Computed values

Compound	Space group	Method	Lattice constant a [Å]	c-axis lattice parameter [Å]
TiNb2Ru6Al3	I4/mmm	DFT (r2SCAN)	4.328	18.36